Q: What does GGA-PBE give for Sc2GaAl3N6 in Cm (+2% biaxial strain in the (100) plane)?
A: The hole mass (harmonic mean over directions) is 0.351 m_e, the energy relative to the unstrained cell is 11.80 meV/atom and the mean in-plane stress, positive in tension is 9.513 GPa.

Task: estimate the GLLB-SC result for B6N5P in Cm.
Answer: hole mass (harmonic mean over directions) 0.349 m_e

Q: What does GGA-PBEsol give for In2Al2S3Se in Pm (+0.75% biaxial strain in the (010) plane)?
A: The hole mass (harmonic mean over directions) is 0.532 m_e, the energy relative to the unstrained cell is 0.733 meV/atom and the mean in-plane stress, positive in tension is 0.736 GPa.

Task: estimate the r2SCAN+D3(BJ) result for γ-gallium selenide in R3m (under biaxial strain of +2.4% in the (0001) plane).
Answer: hole mass (harmonic mean over directions) 0.246 m_e, energy relative to the unstrained cell 10.05 meV/atom and mean in-plane stress, positive in tension 2.706 GPa
As measured, GaSe (phase not stated) has a hole mass of 0.5 m_e (density-of-states, approximate value, p-type, Hall constant).

Task: estimate the PBE+D3 result for Al6AsP5 in P3m1.
Answer: hole mass (harmonic mean over directions) 0.386 m_e

Q: What does GFN1-xTB (tight binding) give for AgCu2I3 in I-4m2?
A: The hole mass (harmonic mean over directions) is 0.844 m_e.

Task: estimate the GGA-PBE result for GaBO2S in Ima2.
Answer: hole mass (harmonic mean over directions) 3.428 m_e

Task: estimate the r²SCAN result for gold(I) bromide in I41/amd.
Answer: hole mass (harmonic mean over directions) 0.737 m_e

Task: estimate the GGA-PBE result for lanthanum yttrium oxide in P-3m1.
Answer: hole mass (harmonic mean over directions) 8.163 m_e

Q: What does PBE+D4 give for Al3GaO12Zn6 in Cm?
A: The hole mass (harmonic mean over directions) is 1.173 m_e.

Q: What does PBEsol+D3(BJ) give for As2STe2 in R3m (remark: doubtful: the gap is so narrow that the bands may be inverted)?
A: The hole mass (harmonic mean over directions) is 0.042 m_e.

Task: estimate the WC result for Ge2PbTe3 in P-3m1.
Answer: hole mass (harmonic mean over directions) 0.080 m_e

Task: estimate the GGA-PBE result for AlGa5N6 in Cm (under biaxial strain of +1.5% in the (100) plane).
Answer: hole mass (harmonic mean over directions) 0.450 m_e, energy relative to the unstrained cell 5.718 meV/atom and mean in-plane stress, positive in tension 5.302 GPa

Task: estimate the GGA-PBEsol result for Ba2BiTaO6 in R-3 (-3% biaxial strain in the (0001) plane).
Answer: hole mass (harmonic mean over directions) 0.393 m_e

Q: What does GLLB-SC give for F4NaSc in R-3m (+2.4% [0001] uniaxial strain) (remark: doubtful)?
A: The hole mass (harmonic mean over directions) is 3.672 m_e.

Q: What does optB88-vdW give for As5B4Ga in Cm?
A: The hole mass (harmonic mean over directions) is 0.247 m_e.

Q: What does GGA-PBE give for In2O6PbZr in R32?
A: The hole mass (harmonic mean over directions) is 2.117 m_e.

Q: What does r2SCAN+rVV10 give for Cu2Nb4O11 in C2/m (remark: doubtful)?
A: The hole mass (harmonic mean over directions) is 3.139 m_e.

Q: What does revPBE give for ClCsI2Sn in Pmmm (-1.5% [010] uniaxial strain, lateral dimensions fixed)?
A: The hole mass (harmonic mean over directions) is 0.429 m_e, the energy relative to the unstrained cell is 1.526 meV/atom and the uniaxial stress, positive in tension is -0.672 GPa.

Task: estimate the WC result for alpha-boron (+2.4% [1-100]/[0001] shear strain).
Answer: hole mass (harmonic mean over directions) 0.281 m_e
Experimentally, unstrained B (β-rhombohedral, R-3m) has a hole mass of 1.8 m_e.

Task: estimate the r2SCAN+rVV10 result for O9Pb3Ti2Zr in Cmm2.
Answer: hole mass (harmonic mean over directions) 0.593 m_e

Task: estimate the LDA result for a sheet of Ga4N3Cl3.
Answer: hole mass (harmonic mean over directions) 2.082 m_e

Task: estimate the GGA-PBE result for rutile-type magnesium hydride (under 8 GPa pressure).
Answer: hole mass (harmonic mean over directions) 0.957 m_e

Q: What does PBE+D3(BJ) give for SSeTeZn3 in P3m1 (ε_biax = +1.5% in the (0001) plane, all other strains zero)?
A: The hole mass (harmonic mean over directions) is 0.227 m_e, the energy relative to the unstrained cell is 4.463 meV/atom and the mean in-plane stress, positive in tension is 2.023 GPa.